DFT results

Task: estimate the r2SCAN meta-GGA result for Sc4Si3 (space group I-43d).
Answer: ρ_calc 3.19 g/cm^3, signed distance to the hull of all other phases (positive above) 63 meV atom⁻¹, energy of cohesion 5.07 eV/atom and density of states at the Fermi level 0.13 per eV per atom